Within DFT-PBEsol, PtNi4Si5 [P4/mmm] is found to have an E_f of -0.34 eV per atom.
Pb5Si3 [#160] was studied in DFT-PBEsol, where its volumetric mass density equals 7.199 g/cm³, its average nearest-neighbour interatomic distance equals 2.679 Å, its lattice constant a equals 4.463 Å, its c lattice constant equals 44.95 Å and its mean bond length between the Pb site and its 4 nearest neighbours equals 2.801 Å.
Within PBE+D3(BJ), InGa3Se4 [Cm] (+0.75% uniaxial strain along [100]) is found to have a lattice constant a of 16.39 Å, a lattice parameter b of 3.834 Å, a c lattice constant of 6.652 Å, a volumetric mass density of 5.136 g/cm³, an average nearest-neighbour interatomic distance of 2.498 Å and a shortest In–X distance (X in the first shell) of 2.589 Å.
Within PET-OMAD-S (machine-learned potential), AsBIn4Sb4 [#166] is found to have a mean atomic volume of 23.9 Å3/atom.
GeSb2S4 [R3m] (+1.5% biaxial strain in the (0001) plane) was studied in PBE0 (remark: doubtful: the step to a band edge, which was taken from another method's bands, may not hold here), where its theoretical band gap E_g equals 0.67 eV.
C8Ta5W3 [#166] was studied in DFT-PBEsol, where its volumetric mass density equals 15.11 g/cm³, its average nearest-neighbour interatomic distance equals 2.196 Å, its lattice constant a equals 3.114 Å, its c lattice constant equals 60.95 Å and its mean bond length between the W site and its 6 nearest neighbours equals 2.185 Å.
ZnCoF4 [Cmmm] was studied in mBJ, where its highest spin magnetic moment among all atomic sites equals 2.858 μ_B.
Within DFT-r2SCAN, O5TaV [#11] is found to have a CBM effective mass of 3.15 m₀.